Relaxed structures from a DFT study of Sn on Ni's site at the 1/2⟨110⟩ edge dislocation in Ni (Fm-3m)

They can include metastable forms and reference structures, such as a clean host or a free molecule. Learned potentials proposed many of the starting structures, and made any amorphous part.

The defect in the dipole's cell (Ni743Sn, net moment 475.9 μB), relaxed in RPBE with the first 506 atoms held:
744
Lattice="39.1815 0 0 0.065 24.6281 2.177 0 0 8.7077" pbc="T T T"
Ni 5.108 1.244 0.644
Ni 7.734 1.296 0.631
Ni 10.379 1.299 0.629
Ni 13.014 1.258 0.639
Ni 28.683 6.847 0.636
Ni 23.668 6.92 0.636
Ni 26.174 6.865 0.636
Ni 31.193 6.863 0.636
Ni 33.701 6.915 0.635
Ni 21.172 7.009 0.636
Ni 36.202 7.001 0.634
Ni 18.698 7.128 0.649
Ni 38.684 7.111 0.64
Ni 33.866 0.796 0.716
Ni 36.464 0.9 0.699
Ni 39.068 1.021 0.682
Ni 2.495 1.144 0.663
Ni 15.633 1.165 0.658
Ni 1.95 7.242 0.672
Ni 16.267 7.271 0.694
Ni 4.35 7.377 0.751
Ni 13.881 7.39 0.792
Ni 6.726 7.414 0.866
Ni 9.112 7.386 0.933
Ni 11.504 7.396 0.901
Ni 17.029 3.124 1.344
Ni 3.725 3.226 1.322
Ni 14.4 3.247 1.309
Ni 6.372 3.305 1.284
Ni 9.052 3.316 1.261
Ni 11.738 3.307 1.273
Ni 32.53 2.794 1.404
Ni 35.106 2.874 1.392
Ni 37.691 2.981 1.375
Ni 1.107 3.103 1.352
Ni 24.971 8.947 1.364
Ni 27.45 8.913 1.356
Ni 29.931 8.911 1.356
Ni 32.411 8.943 1.363
Ni 22.498 9.021 1.375
Ni 34.887 9.013 1.372
Ni 20.04 9.131 1.393
Ni 37.35 9.117 1.386
Ni 0.614 9.246 1.412
Ni 17.6 9.268 1.424
Ni 34.765 15.207 1.408
Ni 3.046 9.382 1.454
Ni 15.171 9.404 1.471
Ni 5.475 9.473 1.51
Ni 12.743 9.474 1.529
Ni 37.196 15.342 1.452
Ni 0.458 15.472 1.48
Ni 2.919 15.581 1.495
Ni 15.308 15.595 1.495
Ni 5.393 15.655 1.505
Ni 7.874 15.692 1.512
Ni 10.355 15.694 1.513
Ni 12.835 15.663 1.506
Ni 7.901 9.487 1.557
Ni 10.321 9.48 1.565
Ni 7.706 5.32 1.839
Ni 10.4 5.315 1.826
Ni 4.979 5.29 1.928
Ni 13.115 5.297 1.888
Ni 18.449 5.08 2.047
Ni 2.304 5.186 2.016
Ni 15.824 5.208 1.991
Ni 26.131 4.813 2.101
Ni 28.675 4.793 2.104
Ni 31.219 4.811 2.102
Ni 23.583 4.872 2.093
Ni 33.765 4.868 2.095
Ni 21.026 4.964 2.076
Ni 36.318 4.956 2.081
Ni 38.884 5.065 2.058
Ni 31.156 10.986 2.083
Ni 33.618 11.035 2.101
Ni 36.073 11.129 2.122
Ni 38.519 11.255 2.146
Ni 6.521 23.87 2.143
Ni 9.123 23.899 2.14
Ni 11.729 23.88 2.143
Ni 1.777 11.389 2.175
Ni 16.441 11.41 2.183
Ni 4.22 11.498 2.208
Ni 13.998 11.509 2.219
Ni 6.668 11.551 2.242
Ni 35.863 17.345 2.189
Ni 38.304 17.478 2.225
Ni 1.602 17.592 2.234
Ni 4.101 17.68 2.233
Ni 6.608 17.737 2.232
Ni 11.627 17.743 2.233
Ni 14.134 17.693 2.233
Ni 9.118 17.758 2.233
Ni 35.293 23.446 2.207
Ni 37.903 23.568 2.189
Ni 1.325 23.69 2.171
Ni 3.924 23.797 2.155
Ni 14.329 23.814 2.152
Ni 9.111 11.559 2.261
Ni 11.552 11.55 2.251
Ni 1.19 1.083 2.85
Ni 3.801 1.199 2.83
Ni 14.324 1.217 2.825
Ni 6.419 1.277 2.813
Ni 9.055 1.302 2.806
Ni 11.7 1.285 2.81
Ni 29.938 6.85 2.813
Ni 24.92 6.888 2.813
Ni 27.428 6.852 2.813
Ni 32.447 6.885 2.813
Ni 22.418 6.961 2.812
Ni 34.953 6.954 2.812
Ni 19.931 7.065 2.817
Ni 37.446 7.053 2.812
Ni 0.732 7.174 2.829
Ni 17.476 7.196 2.843
Ni 34.812 13.142 2.85
Ni 35.164 0.845 2.885
Ni 37.765 0.959 2.868
Ni 3.156 7.313 2.882
Ni 15.07 7.342 2.914
Ni 37.253 13.266 2.881
Ni 0.512 13.399 2.909
Ni 2.961 13.516 2.931
Ni 15.26 13.531 2.935
Ni 5.305 19.762 2.947
Ni 7.85 19.805 2.942
Ni 10.393 19.809 2.942
Ni 12.938 19.773 2.947
Ni 5.539 7.412 2.986
Ni 12.693 7.405 3.028
Ni 5.42 13.593 2.951
Ni 7.882 13.627 2.967
Ni 10.342 13.628 2.97
Ni 12.802 13.6 2.956
Ni 36.792 19.465 3.01
Ni 0.195 19.583 2.977
Ni 2.755 19.685 2.958
Ni 7.917 7.398 3.088
Ni 10.31 7.385 3.107
Ni 7.709 3.316 3.446
Ni 10.396 3.313 3.439
Ni 38.988 3.041 3.541
Ni 18.335 3.058 3.535
Ni 2.413 3.166 3.515
Ni 15.718 3.189 3.505
Ni 5.044 3.275 3.48
Ni 13.074 3.287 3.467
Ni 26.21 8.926 3.536
Ni 28.69 8.908 3.532
Ni 31.171 8.923 3.536
Ni 23.733 8.979 3.546
Ni 33.65 8.973 3.544
Ni 31.243 2.767 3.585
Ni 33.817 2.83 3.576
Ni 36.397 2.925 3.561
Ni 21.267 9.072 3.56
Ni 36.121 9.061 3.555
Ni 18.818 9.197 3.583
Ni 38.576 9.179 3.574
Ni 1.832 9.315 3.608
Ni 16.385 9.34 3.623
Ni 35.98 15.273 3.609
Ni 38.416 15.409 3.645
Ni 3.975 21.765 3.647
Ni 6.55 21.832 3.638
Ni 11.697 21.841 3.638
Ni 14.274 21.78 3.647
Ni 9.123 21.859 3.636
Ni 4.26 9.437 3.658
Ni 13.957 9.45 3.677
Ni 6.689 9.487 3.714
Ni 9.111 9.482 3.743
Ni 11.531 9.481 3.729
Ni 1.686 15.53 3.666
Ni 4.155 15.623 3.677
Ni 14.072 15.634 3.678
Ni 6.633 15.678 3.686
Ni 9.115 15.697 3.69
Ni 11.595 15.683 3.687
Ni 35.373 21.423 3.711
Ni 37.983 21.548 3.684
Ni 1.394 21.666 3.663
Ni 9.055 5.318 4.001
Ni 11.751 5.312 4.023
Ni 6.346 5.315 4.052
Ni 14.48 5.262 4.12
Ni 19.742 5.019 4.241
Ni 37.598 5.008 4.248
Ni 0.997 5.125 4.218
Ni 17.145 5.144 4.201
Ni 3.63 5.245 4.156
Ni 24.858 4.838 4.275
Ni 27.404 4.798 4.28
Ni 29.947 4.797 4.28
Ni 32.491 4.835 4.277
Ni 22.306 4.915 4.263
Ni 35.04 4.909 4.266
Ni 32.387 11.005 4.269
Ni 34.847 11.077 4.288
Ni 37.297 11.19 4.31
Ni 0.557 11.322 4.337
Ni 17.661 11.343 4.344
Ni 34.66 17.274 4.329
Ni 2.625 23.747 4.339
Ni 5.222 23.839 4.325
Ni 15.63 23.765 4.337
Ni 7.821 23.89 4.318
Ni 10.426 23.895 4.318
Ni 13.029 23.852 4.323
Ni 2.998 11.449 4.368
Ni 5.444 11.532 4.402
Ni 12.774 11.536 4.413
Ni 15.22 11.467 4.377
Ni 7.89 11.559 4.431
Ni 10.331 11.557 4.436
Ni 37.078 17.414 4.389
Ni 0.359 17.538 4.409
Ni 2.849 17.64 4.411
Ni 5.354 17.713 4.409
Ni 12.881 17.723 4.41
Ni 7.863 17.752 4.409
Ni 10.373 17.755 4.41
Ni 33.986 23.393 4.394
Ni 36.598 23.506 4.375
Ni 39.206 23.63 4.357
Ni 39.068 1.021 5.036
Ni 2.495 1.144 5.017
Ni 5.109 1.244 4.998
Ni 15.633 1.165 5.012
Ni 7.734 1.296 4.985
Ni 10.379 1.299 4.983
Ni 13.014 1.258 4.993
Ni 28.683 6.847 4.99
Ni 23.668 6.92 4.989
Ni 26.174 6.865 4.99
Ni 31.193 6.863 4.99
Ni 33.701 6.915 4.989
Ni 21.172 7.009 4.99
Ni 36.202 7.001 4.988
Ni 18.698 7.128 5.003
Ni 38.684 7.111 4.994
Ni 1.95 7.242 5.026
Ni 16.267 7.271 5.048
Ni 33.589 13.097 5.01
Ni 36.033 13.2 5.043
Ni 33.866 0.796 5.069
Ni 36.464 0.9 5.053
Ni 4.35 7.376 5.105
Ni 13.881 7.39 5.146
Ni 38.473 13.333 5.073
Ni 1.735 13.461 5.097
Ni 16.486 13.479 5.1
Ni 4.189 13.56 5.118
Ni 6.651 13.615 5.137
Ni 9.112 13.63 5.148
Ni 11.572 13.618 5.142
Ni 14.032 13.571 5.123
Ni 1.477 19.636 5.143
Ni 4.031 19.727 5.128
Ni 14.212 19.741 5.128
Ni 6.578 19.788 5.12
Ni 9.122 19.812 5.119
Ni 11.665 19.796 5.121
Ni 6.726 7.414 5.22
Ni 35.48 19.403 5.214
Ni 38.089 19.525 5.168
Ni 9.112 7.386 5.287
Ni 11.504 7.395 5.255
Ni 6.372 3.305 5.638
Ni 9.051 3.316 5.615
Ni 11.738 3.307 5.626
Ni 35.106 2.874 5.746
Ni 37.691 2.981 5.728
Ni 1.107 3.103 5.706
Ni 17.029 3.124 5.698
Ni 3.725 3.226 5.675
Ni 14.4 3.247 5.663
Ni 24.971 8.947 5.717
Ni 27.45 8.913 5.71
Ni 29.931 8.911 5.71
Ni 32.411 8.943 5.716
Ni 22.498 9.021 5.729
Ni 34.887 9.013 5.726
Ni 20.04 9.131 5.746
Ni 37.35 9.117 5.739
Ni 32.53 2.794 5.758
Ni 0.614 9.246 5.765
Ni 17.6 9.268 5.778
Ni 3.046 9.382 5.808
Ni 15.171 9.404 5.825
Ni 34.765 15.207 5.761
Ni 37.196 15.342 5.806
Ni 0.458 15.472 5.834
Ni 2.919 15.581 5.849
Ni 15.308 15.595 5.849
Ni 0.1 21.609 5.85
Ni 2.686 21.719 5.832
Ni 5.263 21.803 5.819
Ni 12.985 21.815 5.818
Ni 7.837 21.851 5.813
Ni 10.41 21.855 5.814
Ni 5.475 9.473 5.864
Ni 7.901 9.487 5.911
Ni 10.321 9.48 5.919
Ni 12.743 9.474 5.883
Ni 5.393 15.655 5.858
Ni 7.874 15.692 5.866
Ni 10.355 15.694 5.867
Ni 12.835 15.663 5.86
Ni 36.681 21.485 5.874
Ni 7.706 5.32 6.193
Ni 10.4 5.315 6.18
Ni 13.115 5.297 6.241
Ni 15.824 5.208 6.345
Ni 4.98 5.29 6.282
Ni 23.583 4.872 6.447
Ni 33.765 4.868 6.449
Ni 21.026 4.964 6.43
Ni 36.318 4.956 6.435
Ni 18.449 5.08 6.401
Ni 38.884 5.065 6.412
Ni 2.304 5.186 6.37
Ni 31.156 10.986 6.437
Ni 26.131 4.813 6.455
Ni 28.675 4.793 6.458
Ni 31.219 4.811 6.456
Ni 33.618 11.035 6.455
Ni 36.073 11.129 6.476
Ni 38.519 11.255 6.5
Ni 1.777 11.389 6.529
Ni 16.441 11.41 6.537
Ni 35.863 17.345 6.543
Ni 37.903 23.568 6.542
Ni 1.325 23.69 6.525
Ni 3.924 23.797 6.508
Ni 14.329 23.814 6.506
Ni 6.521 23.87 6.497
Ni 9.123 23.899 6.494
Ni 11.729 23.88 6.496
Ni 4.22 11.498 6.562
Ni 13.998 11.509 6.572
Ni 6.668 11.551 6.596
Ni 9.111 11.559 6.614
Ni 11.552 11.55 6.605
Ni 38.304 17.478 6.579
Ni 1.602 17.592 6.588
Ni 4.101 17.68 6.587
Ni 6.608 17.737 6.586
Ni 11.627 17.743 6.587
Ni 14.134 17.693 6.587
Ni 9.118 17.758 6.587
Ni 35.293 23.446 6.561
Ni 35.164 0.845 7.239
Ni 37.765 0.959 7.222
Ni 1.19 1.083 7.204
Ni 3.801 1.199 7.184
Ni 14.324 1.217 7.179
Ni 6.419 1.277 7.167
Ni 9.056 1.302 7.16
Ni 11.699 1.285 7.164
Ni 29.938 6.85 7.167
Ni 24.92 6.888 7.167
Ni 27.428 6.852 7.167
Ni 32.447 6.885 7.167
Ni 22.418 6.961 7.166
Ni 34.953 6.954 7.166
Ni 19.931 7.065 7.171
Ni 37.446 7.053 7.167
Ni 0.732 7.174 7.183
Ni 17.476 7.196 7.197
Ni 3.156 7.313 7.236
Ni 34.812 13.142 7.204
Ni 37.253 13.266 7.235
Ni 15.07 7.342 7.268
Ni 5.539 7.412 7.34
Ni 0.512 13.399 7.263
Ni 2.961 13.516 7.285
Ni 15.26 13.531 7.289
Ni 5.42 13.593 7.305
Ni 7.882 13.627 7.321
Ni 10.342 13.628 7.324
Ni 12.802 13.6 7.31
Ni 0.195 19.583 7.331
Ni 2.755 19.685 7.312
Ni 5.305 19.762 7.3
Ni 7.85 19.805 7.296
Ni 10.393 19.809 7.296
Ni 12.938 19.773 7.301
Ni 7.917 7.398 7.442
Ni 12.694 7.405 7.382
Ni 36.792 19.465 7.364
Ni 10.31 7.385 7.461
Ni 5.044 3.275 7.834
Ni 7.709 3.316 7.8
Ni 10.396 3.314 7.793
Ni 13.074 3.287 7.821
Ni 31.243 2.767 7.939
Ni 33.817 2.83 7.93
Ni 36.397 2.925 7.915
Ni 38.988 3.041 7.895
Ni 18.335 3.058 7.889
Ni 2.413 3.167 7.869
Ni 15.718 3.19 7.859
Ni 26.21 8.926 7.89
Ni 28.69 8.908 7.886
Ni 31.171 8.923 7.89
Ni 23.733 8.979 7.9
Ni 33.65 8.973 7.898
Ni 21.267 9.072 7.914
Ni 36.121 9.061 7.909
Ni 18.818 9.197 7.937
Ni 38.576 9.179 7.928
Ni 1.832 9.315 7.962
Ni 16.385 9.34 7.977
Ni 4.26 9.437 8.012
Ni 13.957 9.45 8.031
Ni 35.98 15.273 7.963
Ni 38.416 15.409 7.999
Ni 1.686 15.53 8.02
Ni 4.155 15.623 8.031
Ni 14.072 15.634 8.032
Ni 6.633 15.678 8.04
Ni 9.115 15.697 8.045
Ni 11.595 15.683 8.042
Ni 37.984 21.548 8.038
Ni 1.394 21.666 8.017
Ni 3.975 21.765 8.001
Ni 6.55 21.832 7.992
Ni 11.697 21.841 7.992
Ni 14.274 21.78 8.001
Ni 9.123 21.859 7.99
Ni 6.689 9.487 8.068
Ni 9.111 9.482 8.098
Ni 11.531 9.481 8.083
Ni 35.373 21.423 8.065
Ni 6.346 5.315 8.406
Ni 9.054 5.318 8.355
Ni 11.751 5.312 8.377
Ni 3.63 5.245 8.51
Ni 14.48 5.262 8.474
Ni 24.858 4.838 8.629
Ni 27.404 4.798 8.634
Ni 29.947 4.797 8.635
Ni 32.491 4.835 8.631
Ni 22.306 4.915 8.617
Ni 35.04 4.909 8.62
Ni 19.742 5.019 8.595
Ni 37.598 5.008 8.602
Ni 0.997 5.125 8.572
Ni 17.145 5.144 8.556
Ni 32.387 11.005 8.623
Ni 34.847 11.077 8.642
Ni 37.297 11.19 8.664
Ni 0.557 11.322 8.691
Ni 17.661 11.343 8.698
Ni 2.998 11.449 8.722
Ni 15.22 11.467 8.731
Ni 34.66 17.274 8.683
Ni 37.078 17.414 8.743
Ni 33.986 23.393 8.749
Ni 36.598 23.506 8.729
Ni 39.206 23.63 8.711
Ni 2.625 23.747 8.694
Ni 5.222 23.839 8.679
Ni 15.63 23.765 8.691
Ni 7.821 23.89 8.672
Ni 10.426 23.895 8.672
Ni 13.029 23.852 8.677
Ni 5.444 11.532 8.757
Ni 12.774 11.536 8.767
Ni 7.89 11.559 8.785
Ni 10.331 11.557 8.79
Ni 0.359 17.538 8.763
Ni 2.85 17.64 8.765
Ni 5.354 17.713 8.763
Ni 12.881 17.723 8.764
Ni 7.863 17.752 8.763
Ni 10.373 17.755 8.764
Ni 33.589 13.097 9.364
Ni 36.033 13.2 9.397
Ni 38.473 13.333 9.427
Ni 1.735 13.461 9.452
Ni 16.486 13.479 9.454
Ni 4.189 13.56 9.472
Ni 6.651 13.615 9.491
Ni 9.112 13.63 9.502
Ni 11.572 13.618 9.496
Ni 14.032 13.571 9.477
Ni 38.089 19.525 9.522
Ni 1.477 19.636 9.497
Ni 4.031 19.727 9.482
Ni 14.212 19.741 9.482
Ni 6.578 19.788 9.475
Ni 9.121 19.812 9.473
Ni 11.665 19.796 9.475
Ni 35.48 19.403 9.569
Ni 36.681 21.485 10.228
Ni 0.1 21.609 10.204
Ni 2.686 21.719 10.186
Ni 5.263 21.803 10.173
Ni 12.985 21.815 10.173
Ni 7.837 21.851 10.168
Ni 10.41 21.855 10.168
Ni 26.063 0.736 0.718
Ni 28.677 0.72 0.729
Ni 31.274 0.734 0.727
Ni 23.46 0.807 0.707
Ni 20.851 0.92 0.696
Ni 18.244 1.042 0.678
Ni 24.807 2.798 1.4
Ni 27.383 2.755 1.407
Ni 29.958 2.756 1.409
Ni 22.227 2.884 1.387
Ni 19.635 2.997 1.37
Ni 25.068 15.104 1.353
Ni 32.337 15.125 1.353
Ni 22.632 15.188 1.408
Ni 20.208 15.354 1.451
Ni 17.766 15.488 1.479
Ni 28.709 17.212 1.941
Ni 26.321 17.188 1.994
Ni 31.094 17.188 1.997
Ni 23.774 11.035 2.105
Ni 26.235 10.985 2.085
Ni 28.695 10.973 2.075
Ni 21.32 11.137 2.126
Ni 23.913 17.139 2.136
Ni 33.468 17.216 2.105
Ni 18.879 11.273 2.152
Ni 21.537 17.354 2.19
Ni 19.101 17.494 2.222
Ni 16.627 17.607 2.231
Ni 27.445 23.341 2.245
Ni 30.068 23.319 2.24
Ni 24.776 23.364 2.215
Ni 32.684 23.355 2.228
Ni 22.13 23.482 2.208
Ni 19.528 23.591 2.187
Ni 16.927 23.712 2.169
Ni 16.939 1.105 2.846
Ni 27.479 13.045 2.79
Ni 29.92 13.043 2.789
Ni 25.034 13.06 2.819
Ni 32.365 13.066 2.816
Ni 27.363 0.712 2.898
Ni 29.975 0.718 2.906
Ni 24.761 0.76 2.887
Ni 32.572 0.76 2.9
Ni 22.161 0.853 2.876
Ni 19.55 0.978 2.865
Ni 22.586 13.138 2.854
Ni 20.147 13.278 2.883
Ni 17.708 13.417 2.911
Ni 20.605 19.482 3.005
Ni 18.033 19.601 2.975
Ni 15.482 19.701 2.957
Ni 23.215 19.341 3.132
Ni 34.155 19.347 3.076
Ni 28.768 19.288 3.224
Ni 31.45 19.286 3.177
Ni 26.127 19.294 3.27
Ni 26.278 15.117 3.504
Ni 28.701 15.117 3.479
Ni 31.123 15.113 3.504
Ni 28.668 2.747 3.584
Ni 23.519 2.836 3.57
Ni 26.095 2.77 3.58
Ni 20.934 2.936 3.555
Ni 23.851 15.133 3.574
Ni 33.551 15.156 3.558
Ni 21.424 15.279 3.609
Ni 18.99 15.424 3.644
Ni 16.539 15.546 3.665
Ni 24.711 21.315 3.735
Ni 32.748 21.322 3.748
Ni 22.037 21.442 3.711
Ni 19.437 21.57 3.683
Ni 16.85 21.686 3.663
Ni 27.438 21.31 3.788
Ni 30.095 21.296 3.781
Ni 27.512 17.212 4.127
Ni 29.903 17.203 4.135
Ni 25.124 17.193 4.22
Ni 32.28 17.187 4.227
Ni 25.004 11.005 4.272
Ni 27.465 10.976 4.254
Ni 29.926 10.975 4.254
Ni 22.546 11.081 4.293
Ni 20.099 11.203 4.315
Ni 22.739 17.264 4.341
Ni 20.327 17.427 4.388
Ni 17.868 17.553 4.406
Ni 15.382 17.654 4.409
Ni 26.093 23.321 4.391
Ni 28.751 23.316 4.422
Ni 31.378 23.329 4.414
Ni 23.461 23.397 4.374
Ni 20.834 23.526 4.374
Ni 18.228 23.652 4.355
Ni 20.858 0.912 5.046
Ni 18.246 1.041 5.032
Ni 26.257 13.05 4.978
Ni 28.701 13.04 4.961
Ni 31.143 13.049 4.977
Ni 23.809 13.092 5.017
Ni 21.366 13.208 5.046
Ni 26.062 0.732 5.071
Ni 28.666 0.707 5.077
Ni 31.272 0.732 5.081
Ni 23.461 0.805 5.059
Ni 18.929 13.349 5.074
Ni 16.758 19.654 5.141
Ni 21.895 19.411 5.207
Ni 19.314 19.543 5.163
Ni 24.653 19.309 5.325
Ni 32.805 19.306 5.305
Ni 27.45 19.287 5.403
Ni 30.103 19.284 5.386
Ni 22.228 2.882 5.74
Ni 19.637 2.995 5.722
Ni 25.069 15.122 5.71
Ni 27.497 15.112 5.66
Ni 29.914 15.113 5.663
Ni 32.337 15.125 5.707
Ni 24.807 2.798 5.753
Ni 27.382 2.753 5.759
Ni 29.955 2.752 5.762
Ni 22.636 15.205 5.769
Ni 20.208 15.355 5.805
Ni 17.767 15.488 5.833
Ni 18.143 21.63 5.85
Ni 15.56 21.737 5.831
Ni 26.059 21.291 5.917
Ni 31.424 21.3 5.944
Ni 23.371 21.368 5.878
Ni 34.064 21.366 5.905
Ni 20.74 21.505 5.872
Ni 28.759 21.297 5.966
Ni 26.322 17.184 6.326
Ni 28.709 17.211 6.295
Ni 26.235 10.984 6.437
Ni 28.697 10.97 6.428
Ni 23.939 17.212 6.448
Ni 31.093 17.188 6.351
Ni 23.774 11.035 6.459
Ni 21.319 11.136 6.479
Ni 18.878 11.272 6.505
Ni 33.468 17.216 6.459
Ni 21.543 17.354 6.546
Ni 19.533 23.588 6.541
Ni 16.928 23.711 6.523
Ni 19.103 17.493 6.576
Ni 16.628 17.607 6.585
Ni 27.408 23.307 6.582
Ni 30.063 23.314 6.595
Ni 24.776 23.362 6.553
Ni 32.684 23.354 6.582
Ni 22.155 23.456 6.55
Ni 27.483 13.035 7.141
Ni 29.921 13.042 7.143
Ni 24.761 0.764 7.244
Ni 22.158 0.86 7.231
Ni 19.552 0.977 7.216
Ni 16.939 1.105 7.199
Ni 22.584 13.137 7.207
Ni 25.034 13.057 7.17
Ni 32.366 13.066 7.17
Ni 20.146 13.277 7.237
Ni 27.367 0.719 7.253
Ni 29.971 0.715 7.257
Ni 32.57 0.76 7.253
Ni 17.708 13.417 7.265
Ni 18.032 19.6 7.327
Ni 15.482 19.701 7.31
Ni 23.194 19.346 7.369
Ni 34.156 19.347 7.429
Ni 20.599 19.48 7.355
Ni 26.092 19.284 7.492
Ni 31.45 19.286 7.53
Ni 28.766 19.286 7.574
Ni 28.706 15.116 7.833
Ni 28.67 2.75 7.938
Ni 23.518 2.837 7.925
Ni 26.095 2.772 7.934
Ni 20.933 2.938 7.909
Ni 23.847 15.134 7.911
Ni 26.293 15.086 7.85
Ni 31.125 15.114 7.858
Ni 33.552 15.156 7.912
Ni 21.42 15.274 7.962
Ni 18.988 15.424 7.998
Ni 16.539 15.546 8.018
Ni 24.709 21.365 8.04
Ni 19.438 21.568 8.037
Ni 16.85 21.686 8.016
Ni 27.406 21.296 8.125
Ni 30.092 21.293 8.135
Ni 32.748 21.322 8.101
Ni 22.052 21.44 8.054
Ni 25.141 17.11 8.535
Ni 27.512 17.21 8.477
Ni 29.903 17.204 8.489
Ni 25.004 11.003 8.625
Ni 27.466 10.973 8.608
Ni 29.926 10.975 8.608
Ni 22.545 11.079 8.646
Ni 32.28 17.187 8.581
Ni 20.098 11.201 8.668
Ni 22.741 17.257 8.68
Ni 20.327 17.427 8.741
Ni 23.461 23.411 8.737
Ni 20.841 23.524 8.723
Ni 18.229 23.651 8.708
Ni 17.867 17.552 8.759
Ni 15.381 17.653 8.763
Ni 26.095 23.334 8.756
Ni 28.738 23.308 8.766
Ni 31.375 23.327 8.766
Ni 26.259 13.041 9.332
Ni 28.7 13.041 9.317
Ni 31.142 13.049 9.331
Ni 23.809 13.088 9.367
Ni 21.364 13.201 9.398
Ni 18.928 13.349 9.428
Ni 21.861 19.413 9.546
Ni 19.303 19.543 9.517
Ni 16.755 19.654 9.495
Sn 24.671 19.317 9.686
Ni 30.112 19.285 9.739
Ni 32.807 19.307 9.658
Ni 27.482 19.293 9.753
Ni 27.492 15.116 10.013
Ni 29.912 15.114 10.018
Ni 20.731 21.509 10.225
Ni 18.139 21.631 10.203
Ni 15.559 21.737 10.185
Ni 28.768 21.305 10.316
Ni 31.427 21.302 10.298
Ni 23.319 21.434 10.271
Ni 26.135 21.367 10.325
Ni 34.065 21.367 10.26
